DFT results

Ir3Ge2Te in P21/c, (100) surface by LDA -> γ<sub>surf</sub> 0.74 J m⁻²
C15 CaAl2 in Fd-3m by r²SCAN -> ρ<sub>ph</sub>(300 K) along the best-conducting direction (r2SCAN) 10.12 uOhm cm, resistivity anisotropy ρ<sub>max</sub>/ρ<sub>min</sub> (r2SCAN) 1.00, r2SCAN electron-phonon resistivity at 77 K in the Ziman approximation 0.99 uOhm cm, r2SCAN relative temperature coefficient of the electron-phonon resistivity, d(ln ρ)/dT, at 300 K 0.389 % per K, r2SCAN Drude scattering time τ at 300 K 13.4 fs, r2SCAN plasma frequency 6.01 eV
CaSc4O6 in C2/m by r²SCAN -> net spin moment 0.00 μ_B/atom
PrEu<sub>2</sub>TaO<sub>6</sub> in #14 by HSE -> density 8.08 g cm⁻³, energy relative to competing phases -2 meV per atom